Calculated properties

compound, space group, method, E_form [eV/atom]
Tl3AsS4, Pnma, r²SCAN+D4, -0.4